4H-SiC, Ti interstitial, 4H polytype, charge +1, spin 3/2, about C3v symmetry, nucleus: C with 4 Si at 1.79 to 1.89 Å, 4.0 Å from the atom with the most spin, mean of 3 alike | PBEsol on HSE06 geometries | isotropic ¹³C hyperfine coupling constant: 3.62 MHz | anisotropic ¹³C HFC A_aniso (A∥ = A_iso + 2A_aniso): 0.58 MHz | net spin within the atom's Voronoi cell: 0.015 electrons